compound	symmetry	case	functional	shortest Y–As separation, defect charge 0 [Å]	Y dopant offset from the lattice site at q = 0 [Å]
Al1 As8 Ga7	F-43m	yttrium on the gallium site, an ordered alloy, on the 24g site with 4 As neighbours at a mean 2.46 Å	DD-RSH-CAM	2.69	0.13